Computed values

We ran DFT-PBE on Ru<sub>2</sub>AsS [Pmm2] (at 15 GPa) and found that its DOS within ~0.2 eV of E<sub>F</sub> is 0.514 states/eV per atom and its Fermi-surface average of v<sub>F</sub> is 3.872 10⁵ m/s.
When rock-salt hafnium nitride [Fm-3m] (+2.4% biaxial strain in the (001) plane) is calculated with WC, the DOS within ~0.2 eV of E<sub>F</sub> is 0.307 states/eV per atom and the Fermi-surface average of v<sub>F</sub> is 10.65 10⁵ m/s.
When ordered Hf<sub>0.5</sub>Zr<sub>0.5</sub>N [P4/mmm] (+1.6% biaxial strain in the (001) plane) is calculated with DFT-r2SCAN, the DOS within ~0.2 eV of E<sub>F</sub> is 0.313 states/eV per atom, the Fermi-surface average of v<sub>F</sub> is 10.06 10⁵ m/s, the ΔE vs. the undeformed cell is 10.66 meV per atom and the half-trace of the in-plane stress tensor (compression negative) is 9.077 GPa.
We ran PBE+D3(BJ) on BiAuSe<sub>2</sub> [P3m1] (on the lattice of AuBiS2) and found that its DOS within ~0.2 eV of E<sub>F</sub> is 0.332 states/eV per atom.